Calculated properties

| compound | symmetry | functional | remark | alloy formation enthalpy from the P4/mmm parent compounds Pb2SeTe and Pb2STe [meV atom⁻¹] |
|---|---|---|---|---|
| tetragonal Pb8Se3STe4 | I4/mmm, tetragonal | DFT-PBEsol | doubtful: the cell and its end members may not have kept one structure | -0.598 |
| Pb8SeS3Te4 | I4/mmm | DFT (LDA) | doubtful: it includes the strain energy of another functional's geometry | -0.671 |